- monoclinic As1 Nb1 P1 (space group P2/m, monoclinic), m/n superlattice, m = 1, n = 1: r²SCAN formation enthalpy -0.67 eV per atom
- cubic Fe1 V1 (space group Pm-3m, cubic): PET-OMat-S (machine-learned potential) formation enthalpy -0.13 eV per atom
- trigonal Nb1 Pt2 Se6 Ta1 Te2 (space group P3m1, trigonal), m/n superlattice, m = 1, n = 1: rVV10 formation enthalpy -0.42 eV per atom
- V2CoIrNi2Si6 (space group Pm), 1 + 1 superlattice: MACE-MPA-0 (machine-learned potential) formation enthalpy -0.40 eV per atom
- MoNi3Cu2Pd2 (space group Pm), 2 + 2 superlattice: GGA-PBEsol formation enthalpy 0.06 eV per atom
- CrCoGe (space group P63/mmc): LDA formation enthalpy -0.10 eV per atom
- trigonal C1 Nb1 Zr1 (space group P-3m1, trigonal), m/n superlattice, m = 4, n = 4: SCAN+rVV10 formation enthalpy -0.63 eV per atom
- tetragonal La1 N2 W1 (space group P4/mmm, tetragonal): HSE formation enthalpy -1.03 eV per atom
- trigonal Cd1 Sn2 Te4 Zn1 (space group P3m1, trigonal), m/n superlattice, m = 1, n = 1: LDA formation enthalpy -0.16 eV per atom
- orthorhombic Ge2 Ni1 (space group Pnnm, orthorhombic): HSE formation enthalpy -0.13 eV per atom
- C15 LaOs2 (space group Fd-3m): HSE formation enthalpy 0.05 eV per atom
- orthorhombic Cu3 Ni3 Rh2 (space group Pmmn, orthorhombic), m/n superlattice, m = 2, n = 2: r²SCAN (remark: doubtful: it includes the strain energy of another functional's geometry) formation enthalpy 0.05 eV per atom
- tetragonal Al1 Nb2 Ru4 Ti1 (space group P4/mmm, tetragonal), m/n superlattice, m = 1, n = 1: GGA-PBEsol formation enthalpy -0.54 eV per atom
- AlGaS2Te (space group Pmm2), 2 + 2 superlattice: r²SCAN formation enthalpy -0.87 eV per atom
- orthorhombic Au1 Cu1 Ga1 Ge1 La1 (space group Imm2, orthorhombic), m/n superlattice, m = 3, n = 3: BLYP (remark: doubtful: it includes the strain energy of another functional's geometry) formation enthalpy -0.44 eV per atom
- tetragonal Au1 Cu1 Ga2 La1 (space group I-4m2, tetragonal): PET-MAD-S 1.6 (machine-learned potential) formation enthalpy -0.62 eV per atom
- orthorhombic Ni3 Pd3 V2 (space group Pmmn, orthorhombic), m/n superlattice, m = 2, n = 2: GGA-PBEsol formation enthalpy -0.24 eV per atom
- La2FeRuGe2 (space group P21/m), 2 + 2 superlattice: GGA-PBEsol formation enthalpy -0.61 eV per atom
- Ti5V (space group P-62m): optB88-vdW (remark: doubtful: it includes the strain energy of another functional's geometry) formation enthalpy 0.07 eV per atom
- orthorhombic Bi1 Hf1 Sb1 (space group Pma2, orthorhombic), m/n superlattice, m = 2, n = 2: r²SCAN formation enthalpy -0.22 eV per atom
- rhombohedral Pt2 S3 Se3 Ti1 (space group R3, rhombohedral), m/n superlattice, m = 1, n = 1: rev-vdW-DF2 formation enthalpy -0.65 eV per atom
- Sc3SiS2 (space group Immm): r²SCAN formation enthalpy -1.73 eV per atom
- Ta5VAu2 (space group P-4m2): PET-OMat-S (machine-learned potential) formation enthalpy -0.04 eV per atom
- LiCuSiS3 (space group P1), 1 + 1 superlattice: LDA (remark: doubtful: it includes the strain energy of another functional's geometry) formation enthalpy -0.86 eV per atom